{"formula": "ordered Cd0.25Hg0.75Te", "sg": "P-4m2, #115", "case": "Ga_Hg center (site 2 of 2), 1 in 12", "xc": "HSE", "theoretical gap between filled and empty levels [eV]": 0.000}
{"formula": "stannite-type copper zinc tin selenide", "case": "Sb_Se center, 1 in 16", "xc": "HSE", "theoretical gap between filled and empty levels [eV]": 0.000}